According to PBEsol, Li4OBr2 (I4/mmm, #139) (+0.75% uniaxial strain along [110]) (remark: without LO-TO splitting) has an ω_max(Γ) of 514 cm-1.
At the PET-MAD-S 1.6 (machine-learned potential) level, A15 V3Ga (+1.5% biaxial strain in the (001) plane) (remark: without LO-TO splitting) shows an ω_max(Γ) of 255 cm-1.